gas-phase ligand exchange Rh(EtCp)(cod) + AlCl3 → Rh(cod)Cl + Al(EtCp)Cl2, cod: 1,5-cyclooctadiene / ωB97X-D3(BJ) / newly formed Rh–Cl bond distance in product 1: 2.27 Å / first-product Mayer bond order for the newly created Rh–Cl bond: 0.83 / charge on Rh in the first product from Hirshfeld population analysis: 0.36 e / length of the new aluminum–carbon bond in the second reaction product: 2.18 Å / Mayer's bond order for the new aluminum-carbon bond in the second-listed product: 2.16 / Hirshfeld charge of the aluminum atom in the second product: 0.45 e
the gas-phase protolysis Rh(CH3O)2Cl + CH3OH → Rh(CH3O)3 + HCl / ωB97X-D3(BJ) / length of the first reactant's rhodium–chlorine bond undergoing reaction: 2.22 Å / Mayer bond order of the reacting Rh-Cl bond in the first reactant: 0.95 / q_Hirshfeld(Rh) in the first reactant: 0.52 e / H–O interatomic distance for the bond undergoing reaction in the second reactant: 0.96 Å / BO_Mayer(H–O) of the reacting bond in reactant 2: 0.98
the gas-phase protolysis Rh(NH2)Cl2 + NH3 → Rh(NH2)2Cl + HCl / ωB97X-D3(BJ) / length of the first reactant's rhodium–chlorine bond undergoing reaction: 2.23 Å / Mayer bond order of the reacting Rh-Cl bond in the first reactant: 0.96 / q_Hirshfeld(Rh) in the first reactant: 0.48 e / H–N interatomic distance for the bond undergoing reaction in the second reactant: 1.01 Å / BO_Mayer(H–N) of the reacting bond in reactant 2: 1.00